First-principles data

CuAu-ordered GaAlN2 [P-4m2] / MACE-MPA-0 (machine-learned potential) / cell volume per atom: 11.2 Å3/atom
Ni3AgN [Pm-3m], +3% biaxial strain in the (001) plane / DFT-PBEsol (remark: without LO-TO splitting) / highest optical phonon frequency at Γ: 647 cm⁻¹
GeSi4 [I-4m2] / PET-OMAD-S (machine-learned potential) / lowest optical phonon frequency at Γ (imaginary shown as negative): 79.49 cm⁻¹
La<sub>2</sub>AlInO<sub>6</sub> [R-3] / DFT-HSE06 / computed VBM–CBM gap: 5.88 eV
Ga<sub>2</sub>ScAsS<sub>3</sub> [Cm] / evGW@r²SCAN / computed VBM–CBM gap: 2.61 eV
Cd<sub>4</sub>HgS<sub>4</sub>Te [Imm2], +2% biaxial strain in the (001) plane / PET-OMat-S (machine-learned potential) / cell volume per atom: 28.5 Å3/atom
MgYPt2 [Fm-3m] / DFT (LDA) / bulk modulus: 131 GPa
Mg<sub>4</sub>ZnS<sub>2</sub>Se<sub>3</sub> [Imm2] / DFT-HSE06 / computed VBM–CBM gap: 3.60 eV
HgB<sub>2</sub>C<sub>8</sub>N<sub>8</sub> [P-3m1], -1.5% biaxial strain in the (0001) plane / PBEsol0 / computed VBM–CBM gap: 7.08 eV
Ba2GaVO6 [Fm-3m], on the lattice of Ba2GaTaO6 / DFT-r2SCAN / computed VBM–CBM gap: 1.66 eV
Ga2AlAsSb2 [P3m1], +2.25% uniaxial strain along [0001] / DFT-HSE06 / strain-induced change in total energy: 4.692 meV atom⁻¹ / applied uniaxial stress (σ > 0 for tension): 2.453 GPa
W<sub>2</sub>TiSiC<sub>4</sub> [P3m1], -1% biaxial strain in the (0001) plane / DFT-r2SCAN / a: 3.171 angstrom / c-axis length: 11.11 angstrom / ρ<sub>calc</sub>: 8.439 g cm⁻³ / average nearest-neighbor distance ⟨d<sub>NN</sub>⟩: 1.954 angstrom / shortest W–neighbor distance in the first coordination shell: 1.974 angstrom / maximum first-shell bond length around tungsten: 2.053 angstrom
AlN [P4<sub>2</sub>/mnm], at 6 GPa / DFT-r2SCAN / lowest optical phonon frequency at Γ (imaginary shown as negative): 117.2 cm⁻¹ / κ<sub>l</sub>,avg (300 K): 271.7 W/m-K / κ<sub>lat</sub> ⊥ c at 300 K: 233.4 W/m-K / lattice contribution to the c-axis thermal conductivity at 300 K: 348.1 W/m-K / isotopically pure lattice thermal conductivity κ<sub>pure</sub> at 300 K, averaged over x, y and z: 272.0 W/m-K; vs observed: AlN (P63mc) at ambient pressure: thermal conductivity = 180 W/(m K) (ceramic, sintered); AlN (hexagonal, P63mc) at ambient pressure: thermal conductivity = 285 W/(m K); AlN (wurtzite, P63mc) at ambient pressure: thermal conductivity = 2.85 W/(cm K), or 285 W/(m K) (300 K, highest measured value)
In<sub>6</sub>NPSb<sub>4</sub> [Pmm2] / DFT-HSE06 / E<sub>form</sub>: -0.06 eV atom⁻¹
LiSnNO [R3m] / SevenNet-l3i5 (machine-learned potential) / Voigt–Reuss–Hill shear modulus: 35.67 GPa / Young's modulus (Voigt–Reuss–Hill average): 92.12 GPa / elastic stiffness c11: 175.9 GPa / elastic stiffness c12: 68.92 GPa / elastic stiffness c13: 29.49 GPa / elastic stiffness c33: 97.25 GPa
Al<sub>2</sub>PSb [Pmc2<sub>1</sub>] / DFT-r2SCAN / a: 4.099 angstrom / b-axis length: 7.117 angstrom / c-axis length: 6.754 angstrom / ρ<sub>calc</sub>: 3.484 g cm⁻³ / average nearest-neighbor distance ⟨d<sub>NN</sub>⟩: 2.452 angstrom / shortest Al–neighbor distance in the first coordination shell: 2.379 angstrom
CaMg5Se6 [C2/m], -0.5% biaxial strain in the (100) plane / DFT-PBEsol / strain-induced change in total energy: 0.419 meV atom⁻¹ / mean biaxial stress (tension positive): -0.641 GPa
Ti<sub>3</sub>Pt<sub>3</sub>SnSi<sub>2</sub> [Imm2] / DFT-r2SCAN (remark: without LO-TO splitting) / highest optical phonon frequency at Γ: 350 cm⁻¹
Lu5ScBi3Te3 [Cm] / PET-OMAD-S (machine-learned potential) / E<sub>form</sub>: -0.88 eV atom⁻¹
Bi4TeSe5 [Cm] / r²SCAN+rVV10 (remark: doubtful: it includes the strain energy of another functional's geometry) / E<sub>form</sub>: -0.42 eV atom⁻¹
InSn [P4/mmm], -2% uniaxial strain along [100] / DFT-r2SCAN (remark: doubtful: the k-mesh, or the interpolation on it, may be too coarse; without LO-TO splitting) / highest optical phonon frequency at Γ: 82 cm⁻¹
IrAg<sub>2</sub>CuAl<sub>4</sub> [P3m1] / rev-vdW-DF2 (remark: doubtful: it includes the strain energy of another functional's geometry) / E<sub>form</sub>: -0.26 eV atom⁻¹
Cd3ZnSTe3 [Amm2] / Stillinger-Weber (force field) / Voigt–Reuss–Hill shear modulus: 22.19 GPa / Young's modulus (Voigt–Reuss–Hill average): 58.03 GPa / ν<sub>VRH</sub>: 0.307 / polycrystalline P-wave velocity: 3.751 km/s / transverse wave speed c<sub>T</sub> in a polycrystalline solid: 1.978 km/s / Debye temperature from elastic constants: 212.1 K
Sr2AsBr [R-3m], +3.6% biaxial strain in the (0001) plane / DFT-HSE06 / computed E<sub>g</sub> (direct): 2.067 eV
L10 CoFe / r²SCAN+rVV10 / magnetic moment: 0.57 μ_B/atom; vs observed: CoFe (ordered CsCl type, Pm-3m): saturation moment per atom = 2.5 μB (298 K, atomically ordered, approximate value)
B<sub>4</sub>NAs<sub>3</sub> [Pmm2] / HSE03 / computed E<sub>g</sub> (direct): 0.645 eV
ZrSnO<sub>4</sub> [I-4m2], +0.8% biaxial strain in the (001) plane / rigid-ion Morse (force field) / cell volume per atom: 13.9 Å3/atom
Na3Sr3AsSb2 [P-62m] / DFT (LDA) / effective mass of electrons: 0.12 m_e
TiNbAl<sub>6</sub> [C2/m] / DFT-HSE06 / D(E) averaged from about 0.2 eV below to about 0.2 eV above E<sub>F</sub>: 0.265 states/eV per atom
GeP [P-3m1] / RPA@r²SCAN (remark: doubtful: it includes the strain energy of another functional's geometry) / E<sub>form</sub>: 0.02 eV atom⁻¹; vs observed: GeP (C2/m): formation enthalpy = -0.109 eV/atom (298.15 K)
Ba<sub>2</sub>SrPbSe<sub>4</sub> [P2/m], +2.25% biaxial strain in the (001) plane / WC / computed E<sub>g</sub> (direct): 2.121 eV
CdGeO<sub>3</sub> [R-3], on the lattice of ZnGeO3 / DFT-PBEsol / lowest optical phonon frequency at Γ (imaginary shown as negative): 128.3 cm⁻¹ / one-third of the trace of the high-frequency dielectric tensor: 4.390 / isotropically averaged refractive index n(λ → ∞): 2.095 / optical anisotropy Δn (n<sub>e</sub> − n<sub>o</sub>): -0.043